Calculated properties

We ran GGA-PBEsol on LaNO₂Zr (Pmma, No. 51) and found that its heat of formation is -2.71 eV per atom.